crystal, symmetry, system, functional, result
orthorhombic Ni5B3, Fmmm, -, GGA-PBEsol, lattice constant a 7.266 Å; lattice constant b 7.267 Å; lattice constant c 10.16 Å
trigonal Co3Cu4Al, P3m1, "platinum dopant on a cobalt site (site 2 of 3), doped with 16.7% platinum", GGA-PBEsol, lattice constant a 2.577 Å; lattice constant c 16.44 Å; mean distance from the doped site to its 12 nearest neighbours 2.615 Å; change in volume per atom 3.613 %